Relaxed structures from a DFT study of Zr on La's site next to a vacancy of O in La2O3 (P-3m1)

They can include metastable forms and reference structures, such as a clean host or a free molecule. Learned potentials proposed many of the starting structures, and made any amorphous part.

A periodic cell (La47O71Zr, charge +3), relaxed in HSE06:
119
Lattice="0 13.5758 0 11.757 -6.7879 0 0 -6.7879 -12.2783" pbc="T T T"
O 11.395 -11.519 -11.611
O 9.799 -0.707 -11.621
O 8.204 2.057 -11.611
O 5.914 -7.945 -11.363
O 3.882 -4.541 -11.365
O 7.853 -4.484 -11.377
O 11.745 -4.484 -11.377
O 1.928 -1.157 -11.363
O 3.959 2.247 -11.365
O 9.8 -7.96 -11.347
O 5.921 -1.114 -11.332
O 1.921 5.674 -11.332
La 7.856 -9.166 -10.789
La 11.743 -9.166 -10.789
La 9.799 -5.665 -10.753
La 1.856 -5.62 -10.785
La 7.932 -2.181 -10.796
La 11.667 -2.181 -10.796
La 5.986 1.168 -10.785
La 5.877 -5.656 -10.735
La 3.926 -2.261 -10.734
La 1.965 1.132 -10.735
La 3.916 4.527 -10.734
Zr 9.799 1.132 -10.539
O 9.8 -10.642 -9.356
O 1.75 -3.521 -9.359
O 9.799 -3.139 -9.356
O 8.232 0.22 -9.367
O 11.367 0.219 -9.367
O 6.092 3.268 -9.359
O 3.944 -6.822 -9.178
O 7.858 -6.749 -9.173
O 11.741 -6.749 -9.172
O 5.819 -3.399 -9.168
O 3.898 -0.034 -9.178
O 2.023 3.389 -9.168
La 9.799 -7.771 -7.697
La 3.886 -4.584 -7.728
La 7.78 -4.465 -7.724
La 5.726 -1.202 -7.695
La 1.871 -1.103 -7.732
La 9.799 -1.106 -7.681
La 3.956 2.204 -7.728
La 7.885 2.219 -7.677
La 11.714 2.219 -7.677
La 0.062 2.322 -7.724
La 2.116 5.586 -7.695
La 5.971 5.685 -7.732
O 11.682 -9.071 -7.086
O 9.799 -5.535 -7.1
O 3.787 -2.306 -7.07
O 7.786 -2.186 -7.083
O 5.919 1.066 -7.072
O 4.055 4.482 -7.07
O 7.917 4.505 -7.086
O 0.056 4.602 -7.083
O 1.923 7.854 -7.072
O 5.866 -5.648 -7.05
O 1.976 1.14 -7.05
O 9.799 1.092 -6.879
O 9.799 -7.85 -5.273
O 3.897 -4.539 -5.269
O 7.801 -4.48 -5.269
O 5.775 -1.178 -5.27
O 1.875 -1.104 -5.256
O 3.945 2.249 -5.269
O 0.041 2.308 -5.268
O 2.067 5.61 -5.269
O 5.967 5.684 -5.256
O 9.799 -1.209 -5.169
O 7.838 2.254 -5.197
O 0.004 9.042 -5.197
La 11.721 -9.082 -4.645
La 5.843 -5.633 -4.631
La 9.799 -5.584 -4.629
La 3.806 -2.274 -4.601
La 7.763 -2.218 -4.643
La 5.884 1.095 -4.602
La 1.999 1.155 -4.631
La 4.036 4.514 -4.601
La 7.878 4.494 -4.645
La 0.079 4.569 -4.643
La 1.958 7.883 -4.602
La 9.799 1.077 -4.541
O 7.777 -0.052 -3.103
O 3.865 -0.008 -3.066
O 5.874 3.428 -3.066
O 0.065 6.736 -3.103
O 3.977 6.78 -3.066
O 1.967 10.215 -3.066
O 5.91 -3.435 -3
O 1.932 3.353 -3.001
O 9.799 3.502 -3.043
O 11.577 -6.66 -2.92
O 9.799 -3.626 -2.892
O 8.022 6.916 -2.92
La 7.76 -4.484 -1.695
La 0.082 2.304 -1.695
La 9.799 5.597 -1.705
La 9.799 -1.17 -1.539
La 1.957 -1.122 -1.537
La 5.865 -1.127 -1.541
La 3.923 2.267 -1.536
La 7.821 2.266 -1.544
La 1.977 5.661 -1.541
La 5.885 5.666 -1.537
La 0.021 9.054 -1.544
La 3.919 9.055 -1.537
O 7.826 -2.27 -0.887
O 3.893 -2.248 -0.863
O 1.957 1.147 -0.874
O 5.881 1.134 -0.881
O 9.799 1.097 -0.93
O 0.016 4.517 -0.887
O 3.949 4.54 -0.863
O 7.862 4.523 -0.894
O 11.737 4.523 -0.894
O 1.961 7.922 -0.881
O 5.884 7.935 -0.874

A periodic cell (La47O71Zr, charge +1), relaxed in HSE06:
119
Lattice="0 13.5758 0 11.757 -6.7879 0 0 -6.7879 -12.2783" pbc="T T T"
O 5.861 -7.903 -11.382
O 9.798 -7.916 -11.374
O 0.223 -4.579 -11.365
O 7.817 -4.533 -11.366
O 5.859 -1.169 -11.38
O 1.973 -1.129 -11.413
O 3.925 2.218 -11.419
O 7.865 2.242 -11.35
O 0.006 2.283 -11.38
O 2.018 5.801 -11.449
O 3.628 -4.698 -11.303
O 9.836 -1.099 -11.306
Zr 1.863 -5.801 -10.964
La 3.929 4.468 -10.782
La 7.833 -9.048 -10.726
La 9.795 -5.652 -10.729
La 5.824 -5.622 -10.746
La 0.022 -2.256 -10.725
La 3.878 -2.32 -10.711
La 7.846 -2.262 -10.723
La 1.956 1.119 -10.742
La 5.887 1.096 -10.733
La 9.873 1.181 -10.721
La 0.056 4.543 -10.736
O 0.425 6.979 -9.483
O 9.895 -10.208 -9.285
O 5.771 -3.44 -9.262
O 1.973 3.458 -9.299
O 7.827 -6.801 -9.177
O 9.773 -3.388 -9.201
O 0.013 -0.001 -9.231
O 3.927 -0.018 -9.201
O 7.809 -0.039 -9.168
O 5.864 3.385 -9.231
O 1.959 -3.216 -9.086
La 9.825 -7.915 -7.7
La 7.806 -4.577 -7.702
La 3.892 -4.46 -7.661
La 11.735 -4.502 -7.713
La 9.68 -1.196 -7.686
La 1.962 -1.109 -7.689
La 5.843 -1.1 -7.683
La 7.877 2.217 -7.711
La 3.938 2.298 -7.701
La 5.96 5.615 -7.658
La 1.948 5.692 -7.691
La 0.093 9.083 -7.739
O 9.797 -5.653 -7.057
O 11.721 -2.207 -7.105
O 9.874 1.085 -7.142
O 1.958 1.196 -7.063
O 7.897 4.473 -7.052
O 5.828 -5.683 -7.043
O 0.001 -2.253 -7.017
O 7.772 -2.304 -7.038
O 3.923 -2.23 -6.973
O 5.887 1.155 -7.035
O 3.927 4.574 -7.047
O 1.991 7.924 -6.962
O 9.802 -7.909 -5.262
O 7.821 -4.555 -5.268
O 11.743 -4.487 -5.28
O 9.739 -1.151 -5.275
O 7.885 2.227 -5.278
O 3.932 2.288 -5.256
O 0.007 9.05 -5.261
O 3.925 -4.509 -5.183
O 1.957 -1.1 -5.221
O 5.873 -1.103 -5.217
O 1.945 5.635 -5.209
O 5.932 5.633 -5.233
La 11.754 -9.054 -4.602
La 5.877 -5.67 -4.589
La 9.794 -5.658 -4.598
La 7.793 -2.299 -4.572
La 3.916 -2.245 -4.572
La 11.718 -2.238 -4.613
La 9.837 1.114 -4.623
La 1.952 1.169 -4.633
La 5.899 1.16 -4.587
La 3.94 4.544 -4.6
La 7.888 4.493 -4.578
La 1.952 7.919 -4.572
O 11.739 -6.751 -3.057
O 5.928 -3.4 -3.069
O 9.787 -3.405 -3.069
O 11.697 -0.017 -3.106
O 5.93 3.378 -3.075
O 9.808 3.406 -3.074
O 3.946 6.734 -3.054
O 1.921 10.201 -3.065
O 3.88 0.041 -3.021
O 7.807 0.011 -3.007
O 1.951 3.32 -3.02
O 7.914 6.794 -3.03
La 1.968 -1.154 -1.632
La 3.852 2.213 -1.557
La 0.014 2.273 -1.591
La 3.933 9.013 -1.569
La 7.852 -4.536 -1.531
La 5.887 -1.116 -1.539
La 9.786 -1.123 -1.54
La 7.829 2.258 -1.54
La 11.747 2.277 -1.549
La 1.97 5.629 -1.549
La 5.881 5.618 -1.533
La 9.81 5.688 -1.525
O 3.918 -2.296 -0.93
O 7.828 -2.267 -0.866
O 11.751 -2.27 -0.886
O 9.797 1.14 -0.876
O 5.829 1.17 -0.857
O 3.919 4.451 -0.867
O 7.872 4.533 -0.862
O 1.948 7.903 -0.929
O 5.896 7.892 -0.894
O 0.022 11.33 -0.862
O 9.845 -5.622 -0.825
O 1.904 1.071 -0.83

A periodic cell (La47O71Zr, charge +3), relaxed in DD-r2SCAN (22.5% exact exchange):
119
Lattice="0 13.59 0 11.7693 -6.795 0 0 -6.795 -12.2225" pbc="T T T"
O 11.398 -11.533 -11.552
O 9.808 -0.699 -11.558
O 8.217 2.057 -11.552
O 9.808 -7.972 -11.298
O 5.916 -7.95 -11.306
O 3.885 -4.537 -11.307
O 7.862 -4.488 -11.32
O 11.754 -4.488 -11.32
O 1.93 -1.155 -11.306
O 5.93 -1.107 -11.282
O 3.961 2.258 -11.307
O 1.916 5.688 -11.282
La 7.862 -9.164 -10.728
La 11.753 -9.164 -10.728
La 5.881 -5.657 -10.679
La 9.808 -5.674 -10.697
La 1.864 -5.625 -10.723
La 3.933 -2.255 -10.678
La 7.929 -2.187 -10.733
La 11.686 -2.187 -10.733
La 1.965 1.138 -10.679
La 5.982 1.17 -10.723
La 3.913 4.54 -10.678
Zr 9.808 1.136 -10.493
O 9.808 -10.641 -9.303
O 1.771 -3.506 -9.296
O 9.808 -3.166 -9.293
O 8.233 0.221 -9.312
O 11.382 0.221 -9.312
O 6.075 3.289 -9.296
O 3.923 -6.812 -9.155
O 7.867 -6.779 -9.151
O 11.748 -6.778 -9.151
O 3.923 -0.017 -9.155
O 5.852 -3.384 -9.147
O 1.994 3.411 -9.147
La 9.808 -7.794 -7.671
La 3.884 -4.579 -7.703
La 7.795 -4.465 -7.701
La 5.748 -1.19 -7.668
La 1.876 -1.11 -7.706
La 3.962 2.216 -7.703
La 0.051 2.33 -7.701
La 2.098 5.605 -7.668
La 5.97 5.685 -7.706
La 9.808 -1.1 -7.638
La 7.892 2.226 -7.634
La 11.723 2.226 -7.634
O 11.697 -9.076 -7.052
O 9.808 -5.553 -7.08
O 3.806 -2.298 -7.05
O 4.04 4.497 -7.05
O 7.918 4.514 -7.052
O 5.872 -5.651 -7.039
O 7.798 -2.188 -7.048
O 1.974 1.144 -7.039
O 5.922 1.077 -7.039
O 0.048 4.607 -7.048
O 1.924 7.872 -7.039
O 9.808 1.1 -6.835
O 9.808 -7.862 -5.242
O 3.902 -4.536 -5.249
O 7.81 -4.485 -5.247
O 5.789 -1.171 -5.241
O 1.884 -1.103 -5.233
O 0.036 2.31 -5.247
O 3.944 2.259 -5.249
O 7.843 2.264 -5.159
O 2.057 5.624 -5.241
O 5.962 5.692 -5.233
O 0.003 9.059 -5.159
O 9.808 -1.203 -5.129
La 11.737 -9.082 -4.61
La 5.849 -5.637 -4.612
La 9.808 -5.593 -4.615
La 3.822 -2.271 -4.577
La 7.773 -2.222 -4.609
La 5.884 1.104 -4.571
La 1.997 1.158 -4.612
La 4.024 4.524 -4.577
La 7.878 4.508 -4.61
La 0.073 4.573 -4.609
La 1.962 7.899 -4.571
La 9.808 1.089 -4.5
O 3.874 0.003 -3.056
O 7.786 -0.046 -3.075
O 0.06 6.749 -3.075
O 3.972 6.798 -3.056
O 5.908 -3.43 -2.998
O 1.938 3.365 -2.998
O 5.877 3.434 -3.05
O 9.808 3.497 -3.021
O 1.969 10.229 -3.05
O 11.603 -6.676 -2.918
O 9.808 -3.619 -2.888
O 8.012 6.914 -2.918
La 7.766 -4.487 -1.686
La 0.08 2.308 -1.686
La 9.808 5.604 -1.692
La 9.808 -1.171 -1.541
La 1.953 -1.116 -1.537
La 5.868 -1.122 -1.537
La 3.927 2.277 -1.534
La 7.83 2.269 -1.542
La 1.978 5.673 -1.537
La 5.893 5.679 -1.537
La 0.016 9.064 -1.542
La 3.919 9.072 -1.534
O 7.829 -2.276 -0.886
O 3.893 -2.243 -0.863
O 5.883 1.14 -0.877
O 9.808 1.098 -0.928
O 1.957 1.157 -0.872
O 0.017 4.519 -0.886
O 7.871 4.532 -0.89
O 11.744 4.532 -0.89
O 3.953 4.552 -0.863
O 1.963 7.935 -0.877
O 5.889 7.952 -0.872

A periodic cell (La47O71Zr, charge +1), relaxed in DD-r2SCAN (22.5% exact exchange):
119
Lattice="0 13.59 0 11.7693 -6.795 0 0 -6.795 -12.2225" pbc="T T T"
O 1.972 -1.129 -11.355
O 3.931 2.23 -11.357
O 2.017 5.824 -11.376
O 5.865 -7.911 -11.329
O 9.81 -7.922 -11.318
O 0.217 -4.581 -11.306
O 7.824 -4.535 -11.31
O 5.863 -1.167 -11.323
O 9.844 -1.102 -11.254
O 7.871 2.249 -11.297
O 0.007 2.288 -11.32
O 3.636 -4.7 -11.247
Zr 1.859 -5.791 -10.9
La 7.842 -9.054 -10.671
La 9.805 -5.655 -10.671
La 5.838 -5.631 -10.689
La 0.022 -2.26 -10.67
La 3.88 -2.321 -10.66
La 7.85 -2.261 -10.667
La 1.961 1.122 -10.685
La 5.894 1.101 -10.678
La 9.876 1.177 -10.661
La 3.931 4.479 -10.723
La 0.05 4.552 -10.675
O 0.389 6.986 -9.425
O 9.891 -10.211 -9.233
O 5.792 -3.435 -9.213
O 9.79 -3.388 -9.164
O 0.013 0 -9.183
O 3.924 -0.017 -9.162
O 5.878 3.394 -9.184
O 1.979 3.461 -9.248
O 7.832 -6.804 -9.145
O 1.956 -3.242 -9.058
O 7.826 -0.029 -9.141
La 9.837 -7.923 -7.671
La 7.811 -4.574 -7.673
La 11.748 -4.507 -7.685
La 9.702 -1.188 -7.661
La 1.962 -1.109 -7.657
La 5.85 -1.106 -7.656
La 7.883 2.227 -7.681
La 3.94 2.301 -7.672
La 1.95 5.701 -7.658
La 0.089 9.088 -7.705
La 3.889 -4.468 -7.636
La 5.968 5.619 -7.625
O 11.739 -2.209 -7.077
O 9.879 1.091 -7.106
O 5.833 -5.688 -7.017
O 9.804 -5.656 -7.031
O 0.002 -2.255 -6.989
O 7.789 -2.298 -7.014
O 3.925 -2.236 -6.952
O 1.959 1.194 -7.035
O 5.893 1.153 -7.011
O 7.906 4.483 -7.018
O 3.932 4.579 -7.018
O 1.989 7.933 -6.923
O 11.755 -4.494 -5.253
O 9.814 -7.914 -5.232
O 7.827 -4.553 -5.24
O 3.928 -4.512 -5.157
O 1.96 -1.102 -5.195
O 5.879 -1.106 -5.195
O 9.756 -1.149 -5.247
O 7.889 2.235 -5.246
O 3.935 2.288 -5.232
O 1.948 5.643 -5.181
O 5.935 5.641 -5.2
O 0.003 9.061 -5.225
La 11.767 -9.062 -4.574
La 5.881 -5.674 -4.562
La 9.802 -5.659 -4.575
La 11.736 -2.243 -4.585
La 9.841 1.117 -4.594
La 1.954 1.169 -4.605
La 5.902 1.159 -4.564
La 3.941 4.546 -4.571
La 7.807 -2.292 -4.548
La 3.921 -2.248 -4.545
La 7.895 4.504 -4.549
La 1.954 7.929 -4.538
O 9.797 -3.407 -3.056
O 11.718 -0.017 -3.078
O 5.923 3.382 -3.055
O 9.817 3.414 -3.052
O 11.758 -6.759 -3.042
O 5.923 -3.397 -3.049
O 3.89 0.041 -3.013
O 7.823 0.011 -3.006
O 1.953 3.334 -3.017
O 3.947 6.748 -3.038
O 7.913 6.802 -3.02
O 1.928 10.212 -3.048
La 1.967 -1.146 -1.622
La 3.862 2.221 -1.552
La 0.011 2.276 -1.585
La 3.937 9.03 -1.566
La 7.859 -4.538 -1.528
La 5.891 -1.118 -1.538
La 9.799 -1.123 -1.537
La 7.839 2.264 -1.537
La 11.761 2.281 -1.543
La 1.968 5.641 -1.549
La 5.885 5.629 -1.533
La 9.821 5.693 -1.521
O 3.916 -2.29 -0.922
O 7.837 -2.266 -0.869
O 11.763 -2.274 -0.884
O 9.807 1.144 -0.874
O 5.839 1.171 -0.856
O 3.921 4.46 -0.866
O 7.876 4.539 -0.863
O 1.953 7.916 -0.924
O 5.9 7.904 -0.893
O 0.025 11.346 -0.856
O 9.853 -5.628 -0.826
O 1.909 1.081 -0.827

A periodic cell (La47O71Zr, charge +3), relaxed in r2SCAN:
119
Lattice="0 13.632 0 11.8057 -6.816 0 0 -6.816 -12.2535" pbc="T T T"
O 11.436 -11.567 -11.582
O 9.838 -0.704 -11.588
O 8.24 2.065 -11.582
O 5.935 -7.974 -11.334
O 9.838 -7.996 -11.327
O 3.897 -4.551 -11.336
O 7.886 -4.501 -11.349
O 11.79 -4.501 -11.349
O 1.936 -1.158 -11.334
O 5.948 -1.111 -11.31
O 3.973 2.265 -11.336
O 1.923 5.705 -11.31
La 7.886 -9.194 -10.754
La 11.79 -9.194 -10.754
La 7.955 -2.193 -10.758
La 11.721 -2.193 -10.758
La 5.9 -5.674 -10.706
La 9.838 -5.69 -10.723
La 1.869 -5.641 -10.749
La 3.944 -2.263 -10.704
La 1.971 1.142 -10.706
La 6.001 1.175 -10.749
La 3.926 4.553 -10.704
Zr 9.838 1.14 -10.519
O 9.838 -10.671 -9.322
O 1.773 -3.519 -9.324
O 9.838 -3.172 -9.321
O 8.256 0.22 -9.331
O 11.42 0.22 -9.331
O 6.097 3.297 -9.324
O 3.938 -6.832 -9.176
O 7.889 -6.796 -9.172
O 11.787 -6.796 -9.172
O 5.869 -3.397 -9.168
O 3.932 -0.016 -9.176
O 2.002 3.419 -9.168
La 9.838 -7.819 -7.694
La 3.897 -4.593 -7.724
La 7.818 -4.479 -7.723
La 5.766 -1.194 -7.691
La 1.882 -1.111 -7.727
La 9.838 -1.103 -7.658
La 3.973 2.223 -7.724
La 7.917 2.233 -7.655
La 11.759 2.233 -7.655
La 0.053 2.337 -7.723
La 2.104 5.622 -7.691
La 5.988 5.705 -7.727
O 11.734 -9.104 -7.069
O 5.889 -5.669 -7.055
O 9.838 -5.569 -7.1
O 3.816 -2.305 -7.07
O 7.822 -2.196 -7.066
O 1.981 1.147 -7.055
O 5.94 1.081 -7.056
O 4.054 4.511 -7.07
O 7.942 4.528 -7.069
O 0.048 4.62 -7.066
O 1.93 7.897 -7.056
O 9.838 1.103 -6.851
O 9.838 -7.885 -5.258
O 3.914 -4.55 -5.261
O 7.834 -4.5 -5.26
O 5.805 -1.175 -5.255
O 0.036 2.316 -5.26
O 3.956 2.266 -5.261
O 2.065 5.641 -5.255
O 1.89 -1.106 -5.247
O 7.867 2.27 -5.171
O 5.981 5.71 -5.247
O 0.003 9.086 -5.171
O 9.838 -1.208 -5.142
La 11.773 -9.109 -4.621
La 5.867 -5.655 -4.621
La 9.838 -5.61 -4.627
La 3.833 -2.278 -4.587
La 7.796 -2.229 -4.619
La 5.902 1.107 -4.581
La 2.003 1.161 -4.621
La 4.037 4.538 -4.587
La 7.903 4.523 -4.621
La 0.074 4.587 -4.619
La 1.968 7.923 -4.581
La 9.838 1.091 -4.508
O 3.886 0.002 -3.063
O 7.808 -0.048 -3.084
O 5.895 3.446 -3.057
O 0.062 6.768 -3.084
O 3.985 6.818 -3.063
O 1.976 10.262 -3.057
O 5.925 -3.44 -3.004
O 1.945 3.376 -3.004
O 9.838 3.51 -3.029
O 11.64 -6.697 -2.927
O 9.838 -3.628 -2.896
O 8.036 6.935 -2.927
La 7.792 -4.502 -1.691
La 0.078 2.314 -1.691
La 9.838 5.625 -1.698
La 9.838 -1.175 -1.547
La 1.959 -1.12 -1.543
La 5.886 -1.126 -1.543
La 3.939 2.285 -1.541
La 7.854 2.278 -1.548
La 1.984 5.69 -1.543
La 5.911 5.696 -1.543
La 0.017 9.094 -1.548
La 3.931 9.101 -1.541
O 3.905 -2.25 -0.865
O 7.854 -2.283 -0.888
O 5.902 1.144 -0.881
O 9.838 1.101 -0.932
O 1.962 1.16 -0.875
O 0.017 4.533 -0.888
O 7.896 4.547 -0.893
O 11.78 4.547 -0.893
O 3.965 4.566 -0.865
O 1.969 7.96 -0.881
O 5.908 7.976 -0.875
